perovskite KNbO3, (111) film at +2% biaxial strain, space group Cm, pseudocubic axes a ≤ b ≤ c by r2SCAN+rVV10 (remark: not checked against measurements) => mean polar displacement of Nb along a 0.129 Å, mean polar displacement of Nb along b 0.128 Å, mean polar displacement of Nb along c 0.128 Å, ionic polarization from formal charges 30.0 μC/cm²